First-principles data

Within HSE06, monoclinic Ge(SO₃)₂ (space group P2₁/c) is found to have a theoretical smallest direct gap of 5.09 eV and a theoretical electronic band gap Eg with SOC included of 5.07 eV.

monoclinic NaFe₂O₃ (space group P2₁/m) was studied in HSE06, where its theoretical smallest direct gap equals 2.44 eV.

alpha-AgI₃O₈ was studied in HSE06, where its theoretical smallest direct gap equals 3.76 eV, its theoretical electronic band gap Eg with SOC included equals 3.50 eV and its theoretical SOC-corrected minimum direct gap equals 3.56 eV.

triclinic C₁₄H₁₀ClN₃S (space group P-1) was studied in HSE06, where its theoretical smallest direct gap equals 4.05 eV and its theoretical electronic band gap Eg with SOC included equals 4.05 eV.

tetragonal RbCeTe₄ (space group P4/nbm) was studied in r²SCAN+rVV10, where its theoretical smallest direct gap equals 0.72 eV and its theoretical electronic band gap Eg with SOC included equals 0.62 eV.

orthorhombic SrCaZnSbP (space group Cmc2₁) was studied in r²SCAN+rVV10, where its theoretical smallest direct gap equals 1.03 eV and its theoretical electronic band gap Eg with SOC included equals 0.31 eV.

monoclinic LiV₂(PO₄)₃ was studied in HSE06, where its theoretical smallest direct gap equals 2.72 eV.

monoclinic Ac₂MgSnO₆ (space group P2₁/c) was studied in HSE06, where its theoretical smallest direct gap equals 5.62 eV, its theoretical electronic band gap Eg with SOC included equals 5.36 eV and its theoretical SOC-corrected minimum direct gap equals 5.52 eV.